Simulation summary

Crystal & System & Method & Remark & Result \\
\hline
2×1-reconstructed Si(100) with both atoms of each dimer terminated by one H apiece & reaction Ru(acac)2(CO)2 → Ru(acac)(CO)2* + acac* (opening one of the surface's Si-Si bonds; Ru(acac)2(CO)2 = bis(acetylacetonato)dicarbonylruthenium), 2.36 nm² periodic slab, gas held at 10 Pa & transition-state theory on HSE06-D3(BJ)//r²SCAN+rVV10 & r2SCAN+rVV10 missed its lab check on sticking probabilities; a higher saddle may lie on the way; a lower path may exist; other bonds change too; the product can fall back, so it assumes a further step that takes 1 s; the saddle may be that of another motion; with estimated vibrations & log10 of net reaction events per site per second at 150 °C, disregarding competing reactions -16.8; log10 of net reaction events per site per second at 250 °C, disregarding competing reactions -16.5; log10 of net reaction events per site per second at 350 °C, disregarding competing reactions -16.2; log10 of net reaction events per site per second at 450 °C, disregarding competing reactions -16.0 \\
dehydrated surface of amorphous SiO2 bearing strained, exposed Si centers and 1.4 free OH groups per square nanometer & reaction [C2H6N]* + Ru(EtCp)2 → EtCp* + [C2H6N]Ru(EtCp) (Ru(EtCp)2 = bis(ethylcyclopentadienyl)ruthenium) at a full inhibitor layer of (dimethylamino)trimethylsilane (bound by SiMe3(NMe2) → SiC3H9* + C2H6N*; 0.7 per nm²), 1.45 nm² supercell & r²SCAN+rVV10 & not checked against measurements; one patch of a glass that a learned potential made; the slab has a lower form & reaction energy from the separated reactants to the adsorbed products 2.12 eV; overall energy change of reaction from isolated reactants to isolated products 3.10 eV \\
clean TiN(100) surface & reaction ZnEt2 → ZnEt* + Et* (ZnEt2 = diethylzinc) at a full inhibitor layer of aniline (bound by aniline → C6H6N* + ½ H2; 4.5 per nm²), less one molecule per cell,, 1.78 nm² supercell & optB88-vdW//r²SCAN+rVV10 & not checked against measurements; its electronic state is in doubt & activation barrier from the adsorbed state 0.70 eV \\
clean W(110) surface & reaction [C4H10O3Si]H* + HfCp(NMe2)3 → [C4H10O3Si]Hf(C5H5)(NMe2)2* + HNMe2 (HfCp(NMe2)3 = (cyclopentadienyl)tris(dimethylamido)hafnium) at a full inhibitor layer of butyltrihydroxysilane (bound by Si(nBu)(OH)3 → SiC4H11O3* + ½ H2; 5.4 per nm²), less one molecule per cell,, 1.48 nm² supercell & rev-vdW-DF2//r²SCAN+rVV10 & not checked against measurements; a product has no bond to the surface, and might desorb; the reference layer relaxed to a lower form & reaction energy from the separated reactants to the adsorbed products 0.48 eV \\
a-HfO2 (6.7 OH/nm²) & reaction O-H* + MoO2Cl2 → O-MoO2Cl* + HCl at a full inhibitor layer of bis(dimethylamino)dimethylsilane (bound by SiMe2(NMe2)2 + H* → SiC4H12N* + C2H7N; 1.7 per nm²), 1.19 nm² periodic slab, gas held at 10 Pa & transition-state theory on HSE06-D3(BJ)//r²SCAN+rVV10 & not checked against measurements; a structure isn't fully relaxed; from a constrained structure, not a true saddle; one patch of a glass that a learned potential made; with estimated vibrations & Arrhenius activation energy for reaction from the adsorbed state (400 °C) 0.77 eV; log10 of the forward rate constant from the adsorbed state (s⁻¹) at 400 °C 7.4; log k_b (base 10, backward reaction, s⁻¹) at 400 °C 12.8; base-10 logarithm of the reactive sticking coefficient, 400 °C 0.0 \\
amorphous MoO3 with 4.1 × 10¹⁴ OH/cm² (model of Mo native oxide) & reaction O-H* + Ru(EtCp)(dmpd) → O-Ru(EtCp)* + Hdmpd (Ru(EtCp)(dmpd) = (2,4-dimethylpentadienyl)(ethylcyclopentadienyl)ruthenium), 1.46 nm² periodic slab, gas held at 10 Pa & transition-state theory on r²SCAN+rVV10 & this method missed its lab check on sticking probabilities; an electron probably moves on adsorption; an upper limit; from a constrained structure, not a true saddle; its electronic state is in doubt; one patch of a glass that a learned potential made; the adsorbed molecule is an ion; with estimated vibrations & Arrhenius activation energy for reaction from the adsorbed state (250 °C) 1.16 eV; log10 of the first-order pre-exponential factor for reaction of the adsorbed species in s⁻¹ at 250 °C 11.8; log10 of the forward rate constant from the adsorbed state (s⁻¹) at 250 °C 0.7 \\
clean Ru(0001) surface & reaction HfCp2Me2 → C12H15Hf* + H* (by C-H scission; HfCp2Me2 = bis(cyclopentadienyl)dimethylhafnium) at a full inhibitor layer of (dimethylamino)trimethylsilane (bound by SiMe3(NMe2) → SiC5H14N* + ½ H2; 1.9 per nm²), 1.57 nm² supercell & r²SCAN+rVV10 & not checked against measurements; the inhibitors move aside, over an unknown barrier & energy of the transition state with respect to the separated reactants -0.09 eV; activation barrier from the adsorbed state 0.54 eV; ΔE‡ shift of the TS level by the inhibitor (inhibited − uninhibited, best site on each) 1.30 eV; reaction energy from the separated reactants to the adsorbed products -1.06 eV \\
hydroxylated hexagonal La2O3(0001), with 10.0 OH per nm² & reaction C6H6N* + H* → aniline at a full inhibitor layer of aniline (bound by aniline + OH* → C6H6N* + H2O; 3.3 per nm²), 1.20 nm² cell & r²SCAN+rVV10 & this method missed its lab check on layers' densities and losses; the slab has a lower form; the surface has many forms, and lower ones may exist & E_a 0.76 eV; heat of reaction at the DFT energy level (ΔE), to adsorbed products 0.45 eV \\
clean Mo(110) surface & reaction [C4H9S]* + Al(iBu)3 → iBu* + [C4H9S]Al(iBu)2 (Al(iBu)3 = triisobutylaluminium) at a full inhibitor layer of butanethiol (bound by BuSH → C4H9S* + ½ H2; 5.9 per nm²), less one molecule per cell,, 1.54 nm² periodic slab, gas held at 10 Pa & transition-state theory on r²SCAN+rVV10 & not checked against measurements; a structure isn't fully relaxed; from a constrained structure, not a true saddle; the final products' energy is unknown; with estimated vibrations & log10 of net reaction events per site per second at 150 °C, disregarding competing reactions -44.1; log10 of net reaction events per site per second at 250 °C, disregarding competing reactions -36.4; log10 of net reaction events per site per second at 350 °C, disregarding competing reactions -31.1 \\
amorphous Ta2O5 with 4.7 OH/nm² after Mo(cht)(CO)3 → Mo(cht)(CO)2* + CO & reaction Mo(cht)(CO)2* + H2 → Mo(cht)(CO)(H2)* + CO, 1.27 nm² periodic slab, gas held at 10 Pa & transition-state theory on optB88-vdW//r²SCAN+rVV10 & not checked against measurements; one patch of a glass that a learned potential made; the ligand could probably leave far faster unaided; the slab has a lower form; with estimated vibrations & log10 of net reaction events per site per second at 150 °C, disregarding competing reactions -14.0; log10 of net reaction events per site per second at 250 °C, disregarding competing reactions -10.1; log10 of net reaction events per site per second at 350 °C, disregarding competing reactions -7.5; log10 of net reaction events per site per second at 450 °C, disregarding competing reactions -5.5 \\
clean Cu(111) surface & reaction [C6H6N]* + HfCp2Me2 → Me* + [C6H6N]Hf(C5H5)2Me (HfCp2Me2 = bis(cyclopentadienyl)dimethylhafnium) at a full inhibitor layer of aniline (bound by aniline → C6H6N* + ½ H2; 5.4 per nm²), less one molecule per cell,, 1.48 nm² supercell & rev-vdW-DF2//r²SCAN+rVV10 & not checked against measurements; a surface atom is drawn up, over an unknown barrier; an inhibitor lifts off the surface, over an unknown barrier; from a constrained structure, not a true saddle & energy of the transition state with respect to the separated reactants 1.00 eV; activation barrier from the adsorbed state 1.51 eV \\
clean Pt(111) surface & MoO2Cl2 adsorbed on a full inhibitor layer of pyridine (bound by pyridine → C5H4N* + ½ H2; 4.2 per nm²), 1.67 nm² supercell & r²SCAN+rVV10 & the adsorbed precursor is ionized, so this holds only at about one per cell & minimum O(molecule)–H(inhibitor) distance 2.26 Å; height of the precursor's Mo relative to the undisturbed layer's topmost non-H atom 2.0 Å; sum of the Bader net atomic charges over the adsorbed molecule -0.62 e \\
a-Al2O3 (7.2 OH/nm²) & diethylzinc adsorbed on a full inhibitor layer of aniline (bound by aniline + OH* → C6H6N* + H2O; 4.5 per nm²), 1.11 nm² periodic slab, gas held at 10 Pa & transition-state theory on r²SCAN+rVV10 & not checked against measurements; one patch of a glass that a learned potential made; the slab has a lower form; with estimated vibrations & log10(equilibrium coverage) of the molecularly adsorbed species at 250 °C, as a fraction of sites and with reactions neglected -9.0 \\
AlN(0001), with NH2 on three in four of the top Al atoms and NH3 on the rest, carrying the product of N-H* + MoO2(acac)2 → N-MoO(OH)(acac)2* & reaction MoO(OH)(acac)2* + H2 → (MoO(OH)(acac)2·H2)* (with its H-H bond parted), 1.00 nm² periodic slab, gas held at 10 Pa & transition-state theory on r²SCAN+rVV10 & not checked against measurements; its electronic state is in doubt; the path was followed in a higher electronic state; the polar slab has an unscreened field; the precursor's own reaction is doubtful; the product can fall back, so it assumes a further step that takes 1 s; the reference surface relaxed to a lower form; with estimated vibrations & log10 of net reaction events per site per second at 150 °C, disregarding competing reactions -14.7; log10 of net reaction events per site per second at 250 °C, disregarding competing reactions -12.1; log10 of net reaction events per site per second at 350 °C, disregarding competing reactions -11.7; log10 of net reaction events per site per second at 450 °C, disregarding competing reactions -11.5 \\